DFT results

Crystal, Space group, System, Method, net magnetization [μ_B/atom]
CoAu3In3Sn, #25, spins alternating (010) planes, optPBE-vdW, 0.00